First-principles data

bare W(110), reaction [C6H6N]* + Hf(MeCp)2Me(OMe) → Me* + [C6H6N]Hf(MeCp)2(OMe)* (Hf(MeCp)2Me(OMe) = methoxo(methyl)bis(methylcyclopentadienyl)hafnium) at a full inhibitor layer of aniline (bound by aniline → C6H6N* + ½ H2; 2.7 per nm²), 1.48 nm² cell | r²SCAN+rVV10 (remark: not checked against measurements) | reaction energy (from the separated reactants to the adsorbed products): -1.16 eV
amorphous Si₃N₄ film surface with NH₂ and NH site densities of 4.3 and 4.3 nm⁻², respectively, reaction N-H* + HfCl4 → N-HfCl3* + HCl at a full inhibitor layer of phenol (bound by phenol → C6H5O* + H*; 1.7 per nm²), 1.16 nm² surface unit cell | rev-vdW-DF2//r²SCAN+rVV10 (remark: not checked against measurements; its edge-sharing tetrahedra may be unusually reactive; one patch of a glass that a learned potential made; the slab has a lower form) | transition-state energy (relative to the separated reactants): -1.10 eV | activation barrier (from the adsorbed state): 0.60 eV | shift of the transition-state energy by the inhibitor (inhibited less uninhibited surface, each at its best site): -0.03 eV | reaction energy (from the separated reactants to the adsorbed products): -1.79 eV | reaction energy (from the separated reactants to the separated products): -0.74 eV
OH-terminated amorphous SiO₂ (4.1 OH nm⁻²), reaction Ru(tmm)(CO)3 → Ru(tmm)(CO)2* + CO (Ru(tmm)(CO)3 = tricarbonyl(trimethylenemethane)ruthenium) at a full inhibitor layer of 1,3-diisopropylimidazol-2-ylidene (bound by IiPr + H* → C9H17N2*; 0.7 per nm²), 10 Pa gas pressure, 1.45 nm² cell | transition-state theory on r²SCAN+rVV10 (remark: not checked against measurements; an unconfirmed saddle; one patch of a glass that a learned potential made; the slab has a lower form; with estimated vibrations) | log10 of the prefactor of the reaction from the adsorbed state in s⁻¹ (250 °C): 11.9 | log10 of the rate constant of the reaction from the adsorbed state in s⁻¹ (250 °C): -4.4
TiN(111), with a full layer of O in the places of the next N, and H on one O in three, reaction O-H* + Ru(tmm)(CO)3 → O-Ru(CO)3(tmm·H)* (Ru(tmm)(CO)3 = tricarbonyl(trimethylenemethane)ruthenium) at a full inhibitor layer of 3-hexyne (bound by hexyne + H* → C6H11*; 3.1 per nm²), 1.62 nm² cell, gas at 10 Pa | transition-state theory on r²SCAN+rVV10 (remark: not checked against measurements; a structure isn't fully relaxed; from a constrained structure, not a true saddle; other bonds change too; with estimated vibrations) | Arrhenius activation energy of the reaction from the adsorbed state (250 °C): 3.22 eV | log10 of the prefactor of the reaction from the adsorbed state in s⁻¹ (250 °C): 13.3 | log10 of the rate constant of the reaction from the adsorbed state in s⁻¹ (250 °C): -17.8 | log10 of the reaction probability per collision (250 °C): -32.2
bare (0001) face of ruthenium, reaction C3H8N* + H2O → NMe3 + OH* at a full inhibitor layer of trimethylamine (bound by NMe3 → C3H8N* + ½ H2; 3.2 per nm²), 10 Pa gas pressure, 1.57 nm² cell | transition-state theory on optB88-vdW//r²SCAN+rVV10 (remark: r2SCAN+rVV10 missed its lab check on layers' densities and losses) | log10 of the reverse rate constant in s⁻¹ (250 °C): 4.6 | Arrhenius activation energy of desorption of the gaseous product (250 °C): 0.76 eV | log10 of the rate constant of desorption of the gaseous product in s⁻¹ (250 °C): 10.1 | log10 of the reaction probability per collision (250 °C): -7.0
OH-terminated amorphous HfO₂ (6.7 OH nm⁻²), (cyclopentadienyl)indium adsorbed on a full inhibitor layer of (dimethylamino)trimethylsilane (bound by SiMe3(NMe2) + H* → SiC3H9* + C2H7N; 2.5 per nm²), less one molecule per cell,, 1.19 nm² surface unit cell | HSE06-D3(BJ)//r²SCAN+rVV10 (remark: not checked against measurements; one patch of a glass that a learned potential made) | molecular adsorption energy (negative if bound): -0.92 eV
bare Cu(100), reaction [C4H9S]* + Hf(NMe2)4 → NMe2* + [C4H9S]Hf(NMe2)3* (Hf(NMe2)4 = tetrakis(dimethylamido)hafnium) at a full inhibitor layer of butanethiol (bound by BuSH → C4H9S* + ½ H2; 5.9 per nm²), 1.01 nm² cell | r²SCAN+rVV10 (remark: not checked against measurements; a higher saddle may lie on the way; a surface atom is drawn up, over an unknown barrier; an inhibitor lifts off the surface, over an unknown barrier; from a constrained structure, not a true saddle; includes a rearrangement of the surface; the top may be a constrained point on the way into the layer) | transition-state energy (relative to the separated reactants): 2.21 eV